First-principles data

PBEsol gives a 6-atom rhenium cluster on the bare (001) face of β-Mo$_{2}$N (remark: the same calculation in r2SCAN+rVV10 missed its lab check; reactions weren't searched for, so a lower one may exist) an energy of the surface-bond-breaking configuration relative to the lowest-energy intact configuration of -1.08 eV.